First-principles data

- trigonal VCr2SiC4 (P3m1, trigonal): MACE-MPA-0 (machine-learned potential) bulk modulus 159 GPa
- cubic LiHfRhPb (F-43m, cubic): DFT (PBEsol) E_f -0.51 eV/atom
- rock-salt zinc oxide, under uniaxial strain of +1.5% in the [001] direction, other dimensions fixed: DFT (PBEsol) strain energy per atom 0.948 meV per atom, uniaxial stress (tension positive) 3.554 GPa
- YCuSnS3 (P21/m): hybrid DFT (HSE06) electron effective mass 0.78 m_e
- Sr2Au2GeSi (P4mm): DFT (PBEsol) bulk modulus 51 GPa
- Y2ZnIn3 (Cm), on the lattice of Ca2ZnIn3: AM05 average DOS within approximately ±0.2 eV of the Fermi level 0.572 states/eV per atom
- Ag2Au2SnPbO4 (C2): SevenNet-l3i5 (machine-learned potential) (remark: without LO-TO splitting) highest Γ-point phonon frequency 508 cm⁻¹
- tetragonal RaAuSeF (P4/nmm, tetragonal), (110) plane strained biaxially by -1.5%, remaining dimensions unchanged: PET-MAD-S 1.6 (machine-learned potential) strain energy per atom 3.823 meV per atom, average in-plane stress (tensile positive) -1.729 GPa
- rhombohedral Cd3SnTe4 (R-3m, rhombohedral), at the lattice parameters of Pb3SnTe4: MACE-MPA-0 (machine-learned potential) lowest Γ-point phonon frequency excluding acoustic modes (imaginary reported as negative) -63.16 cm⁻¹
- tetragonal YPdAgGe2 (I-4m2, tetragonal): hybrid DFT (HSE06) E_f -0.68 eV/atom
- trigonal Ti2CN4 (P-3m1, trigonal): DFT (PBEsol) lowest Γ-point phonon frequency excluding acoustic modes (imaginary reported as negative) 164.8 cm⁻¹, average high-frequency dielectric constant 10.38, static refractive index n(0) averaged over directions 3.222
- BiTlSe3 (R3m), on the lattice of BiInSe3: r2SCAN+D3(BJ) mean nearest-neighbour (NN) spacing 2.819 Å, average Tl-site bond length (6 nearest neighbors) 2.858 Å
- Ga2Sb4N3As3 (Pmm2): hybrid DFT (HSE06) (remark: without LO-TO splitting) highest Γ-point phonon frequency 501 cm⁻¹
- monoclinic Ba3CuAg2O6 (C2/m, monoclinic): DFT (PBEsol) average volume per atom 15.8 A^3/atom
- Mg2Zn3S2Te3 (Imm2): MACE-MPA-0 (machine-learned potential) E_f -0.74 eV/atom
- Nb3TiC2Sn2 (P3m1): DFT (PBEsol) elastic constant C44 105.5 GPa, Voigt-Reuss-Hill Poisson ratio ν_VRH 0.284, longitudinal wave velocity of the polycrystalline aggregate 5.722 km s⁻¹, transverse wave speed cT in a polycrystalline solid 3.143 km s⁻¹, Debye temperature derived from elastic moduli 420.4 K
- Mg2Cd3S4Se (R3m): DFT (PBEsol) lowest Γ-point phonon frequency excluding acoustic modes (imaginary reported as negative) 26.72 cm⁻¹
- trigonal ordered Hf0.25Zr0.25Ti0.5S2 (P3m1, trigonal), under uniaxial strain of -3% in the [11-20] direction, other dimensions fixed: MACE-MPA-0+D3(BJ) (machine-learned potential) strain energy per atom 9.305 meV per atom, uniaxial stress (tension positive) -4.978 GPa
- Rb2CrH5 (P4/mmm): r2SCAN+SOC (remark: not the ground state) magnetic moment per atom 0.38 Bohr magnetons per atom
- monoclinic TlHgFCl2 (P2_1/m, monoclinic): r2SCAN+rVV10 (remark: without LO-TO splitting) highest Γ-point phonon frequency 300 cm⁻¹
- tetragonal ordered Cd0.5Hg0.5Se (I-42d, tetragonal): DFT (r2SCAN) calculated bandgap energy 0.16 eV
- trigonal SrRuTeO6 (P312, trigonal), under 10 GPa: DFT (r2SCAN) highest spin magnetic moment among all atomic sites 1.275 μB
- orthorhombic Rb2AuCl (Cmcm, orthorhombic), under uniaxial strain of -1.2% in the [010] direction: DFT (r2SCAN) average volume per atom 36.4 A^3/atom
- rhombohedral barium hexafluorosilicate (R-3m, rhombohedral): DFT (r2SCAN) E_f -3.84 eV/atom; vs observed: formation enthalpy = -2894 kJ/mol (298 K)